Within r²SCAN, Pt3Si(20-1) surface in C2/m, #12 is found to have an E_surf of 1.60 J m-2.
Within r²SCAN, WAlSi(11-20) surface in P3_212, #153 is found to have an E_surf of 2.40 J m-2.
CrGa4(411) surface in Im-3m, #229 (non-spin-polarized) was studied in r²SCAN, where its E_surf equals 1.71 J m-2.
Within r2SCAN+rVV10, Bi2AsTe(10-17) surface in R-3m, #166 is found to have an E_surf of 0.37 J m-2.
Within r²SCAN, Rb8Na16Sb7AsSe32(101) surface in I-42m, #121 is found to have an E_surf of 0.26 J m-2.
Pd6Te(10-17) surface in R-3m, #166 was studied in r2SCAN+rVV10, where its E_surf equals 1.50 J m-2.
Within RPBE, PdAu(01-12) surface in R-3m, #166 is found to have an E_surf of 0.81 J m-2.
Within r²SCAN, CaSnO3(131) surface in Cmcm, #63 is found to have an E_surf of 1.31 J m-2.
Ca2TaMoO6(010) surface in P2_1/m, #11 was studied in r2SCAN+U, where its E_surf equals 1.37 J m-2.
Within r2SCAN+rVV10, the (10-12) surface of ErAgSn in P63mc is found to have an E_surf of 1.37 J m-2.
Within r2SCAN+rVV10, the (110) surface of PdTe in P42/m (remark: perhaps lowered by a distortion) is found to have an E_surf of 0.71 J m-2.
Within r2SCAN+rVV10, BaCaTi2O6(011) surface in Amm2, #38 is found to have an E_surf of 1.37 J m-2.
Within r2SCAN+rVV10, Cs3P2I9(10-13) surface in P-3m1, #164 is found to have an E_surf of 0.21 J m-2.
The (107) surface of La3Pd4Ge4 in Immm was studied in r²SCAN, where its E_surf equals 1.03 J m-2.
The (10-11) surface of β-MoB2 in R-3m was studied in r²SCAN, where its E_surf equals 2.86 J m-2.
Within r²SCAN, the (103) surface of LaPtAl3 in I4mm is found to have an E_surf of 1.41 J m-2.
Ta2CN(110) surface in P4/mmm, #123 was studied in r²SCAN, where its E_surf equals 1.38 J m-2.
Within r²SCAN, Ba4ZnO(310) surface in Cmcm, #63 is found to have an E_surf of 0.30 J m-2.
Within r²SCAN, Zn3Al2S6(11-20) surface in R3, #146 is found to have an E_surf of 0.61 J m-2.
Within r²SCAN, the (01-1) surface of Mg7In8CrF40 in P-1 is found to have an E_surf of 0.46 J m-2.
Zr4Ni2N(211) surface in Fd-3m, #227 (non-spin-polarized) was studied in GGA-PBEsol, where its E_surf equals 2.17 J m-2.
Within r²SCAN, ScPd(111) surface in Pm-3m, #221 is found to have an E_surf of 1.46 J m-2.
The (001) surface of KCuHfS3 in Cmcm was studied in r²SCAN, where its E_surf equals 0.53 J m-2.
Within r²SCAN, Cu6Sn5(001) surface in C2/c, #15 is found to have an E_surf of 0.89 J m-2.